DFT results

compound & symmetry & system & theory & remark & result \\
\hline
BaY3Ru & Pmma, no. 51 & (001) slab, slab thickness = 6.6 Å & DFT-HSE06 & - & density of states within about 0.2 eV of the Fermi energy 1.080 states/eV per atom \\
As & P-3m1 & - & LDA+SOC & - & density of states within about 0.2 eV of the Fermi energy 0.155 states/eV per atom; average band velocity magnitude at EF 5.919 10⁵ m/s \\
TaSn3SSe7 & Pm & sheet, 2 layers & HSE06+D3(BJ) & - & density of states within about 0.2 eV of the Fermi energy 0.111 states/eV per atom \\
V4GaGeC2 & P-6m2, no. 187 & (11-20) slab, slab thickness = 5.9 Å & DFT-PBEsol & - & density of states within about 0.2 eV of the Fermi energy 0.868 states/eV per atom \\
La2PtGa & P21/m & (010) surface, 13.0 Å film & DFT-PBEsol & - & density of states within about 0.2 eV of the Fermi energy 1.073 states/eV per atom \\
ordered Sn0.5Ge0.5 & Pmma, no. 51 & (001) slab, H-capped slab of thickness 18.5 Å & optPBE-vdW & - & density of states within about 0.2 eV of the Fermi energy 0.054 states/eV per atom \\
Ba2As & Fm-3m, no. 225 & (110) slab, slab thickness = 8.2 Å & DFT-HSE06 & - & density of states within about 0.2 eV of the Fermi energy 0.844 states/eV per atom \\
Ta2AgF12 & P-1, no. 2 & nanosheet, number of layers: 2 & DFT (LDA) & - & density of states within about 0.2 eV of the Fermi energy 0.381 states/eV per atom \\
Sc2InSe & P6_3/mmc, no. 194 & (11-20) slab, slab thickness = 3.6 Å & DFT-r2SCAN & - & density of states within about 0.2 eV of the Fermi energy 0.969 states/eV per atom \\
Hf2VPt & P4/mmm, no. 123 & (110) slab, slab thickness = 6.9 Å & DFT-r2SCAN & - & density of states within about 0.2 eV of the Fermi energy 0.761 states/eV per atom; spin polarisation near the Fermi level -45.96 %; maximum spin magnetic moment on a single atom 2.407 μ_B \\
La2CoAg & P2_1/m, no. 11 & - & r2SCAN+rVV10 & - & density of states within about 0.2 eV of the Fermi energy 0.692 states/eV per atom \\
V8Ir & I4/mmm, no. 139 & (110) slab, slab thickness = 12.6 Å & DFT-HSE06 & - & density of states within about 0.2 eV of the Fermi energy 0.731 states/eV per atom \\
CaFeNiAs2 & - & (100)-oriented film, approximately 8 Å thick, with Sb on the outermost As sites & DFT-PBEsol & - & density of states within about 0.2 eV of the Fermi energy 0.716 states/eV per atom; spin polarisation near the Fermi level -4.18 %; maximum spin magnetic moment on a single atom 2.147 μ_B \\
Ti6GaC & R-3, no. 148 & (11-20) slab, slab thickness = 7.7 Å & DFT (LDA) & - & density of states within about 0.2 eV of the Fermi energy 1.360 states/eV per atom \\
TiAuAl & - & (11-20)-oriented film, approximately 9 Å thick, with Cd on the outermost Al sites & DFT-r2SCAN & - & density of states within about 0.2 eV of the Fermi energy 1.012 states/eV per atom \\
BaPdP & P63/mmc & (11-20) surface, 8.3 Å film & r2SCAN+SOC & - & density of states within about 0.2 eV of the Fermi energy 0.728 states/eV per atom \\
HfRhNiZn & I-4m2, no. 119 & (100) slab, slab thickness = 8.1 Å & TASK & - & density of states within about 0.2 eV of the Fermi energy 0.530 states/eV per atom \\
cobalt distannide (CoSn2) & I4/mcm, no. 140 & (100) slab, slab thickness = 6.3 Å & GAM & - & density of states within about 0.2 eV of the Fermi energy 0.782 states/eV per atom \\
CoNiGe2 & Pmn21 & - & DFT-r2SCAN & - & density of states within about 0.2 eV of the Fermi energy 0.320 states/eV per atom \\
Pt3Zn2 & R-3m, no. 166 & (10-11) slab, slab thickness = 7.3 Å & DFT-PBEsol & - & density of states within about 0.2 eV of the Fermi energy 0.604 states/eV per atom \\
Ta7Cr6 & - & (10-11)-oriented film, approximately 8 Å thick, with W on the outermost Cr sites & MS1 & - & density of states within about 0.2 eV of the Fermi energy 1.059 states/eV per atom \\
TaV5W4 & P4/mmm & (101) surface, 9.0 Å film & r2SCAN+SOC & - & density of states within about 0.2 eV of the Fermi energy 0.966 states/eV per atom \\
Ag4SnSe5 & I4/m & (001) surface, 10.9 Å film & DFT-PBEsol & - & density of states within about 0.2 eV of the Fermi energy 0.477 states/eV per atom \\
Nb8V2Mo & C2/m, no. 12 & (100) slab, slab thickness = 15.1 Å & HSEsol & - & density of states within about 0.2 eV of the Fermi energy 0.993 states/eV per atom \\
Ir4Rh4Ni & - & (110)-oriented film, approximately 11 Å thick, indexed in the ordered unit cell, with Pt on the outermost Ir sites & DFT-HSE06 & - & density of states within about 0.2 eV of the Fermi energy 0.896 states/eV per atom \\
RbO2F2 & C2/m & - & WC & - & density of states within about 0.2 eV of the Fermi energy 0.862 states/eV per atom \\
BaPt2Zn4 & - & (100)-oriented film, approximately 8 Å thick, indexed in the ordered unit cell, with Cd on the outermost Zn sites & DFT (LDA) & - & density of states within about 0.2 eV of the Fermi energy 0.335 states/eV per atom \\
MoPt2Si2Ge & - & (010)-oriented film, approximately 9 Å thick, indexed in the ordered unit cell, with Sn on the outermost Si sites & DFT-PBEsol & - & density of states within about 0.2 eV of the Fermi energy 0.866 states/eV per atom \\
Nb2CrRu & P4/mmm, no. 123 & (110) slab, slab thickness = 6.6 Å & WC & - & density of states within about 0.2 eV of the Fermi energy 0.910 states/eV per atom; spin polarisation near the Fermi level -24.84 %; maximum spin magnetic moment on a single atom 2.365 μ_B \\
Ba2Au3 & R-3m, no. 166 & (10-11) slab, slab thickness = 12.2 Å & WC & - & density of states within about 0.2 eV of the Fermi energy 0.568 states/eV per atom \\
Rh4Ni3Ge & I4/mmm, no. 139 & (100) slab, slab thickness = 5.7 Å & HSE03 & - & density of states within about 0.2 eV of the Fermi energy 0.452 states/eV per atom; spin polarisation near the Fermi level -34.56 %; maximum spin magnetic moment on a single atom 1.334 μ_B \\
SrGa5 & P6/mmm, no. 191 & (11-20) slab, slab thickness = 9.1 Å & DFT-r2SCAN & doubtful & density of states within about 0.2 eV of the Fermi energy 0.472 states/eV per atom \\